Simulation summary

hexagonal Ni3W (space group P63/mmc), (0001) surface plane, thickness t = 4.2 Å / TM / density of states within about 0.2 eV of the Fermi level: 0.730 states/eV per atom
AgHgSI (space group Pmma) / DFT (PBEsol) (remark: doubtful: it relaxed to a cell whose proportions differ from the given one's by over 8%) / energy of formation: -0.29 eV per atom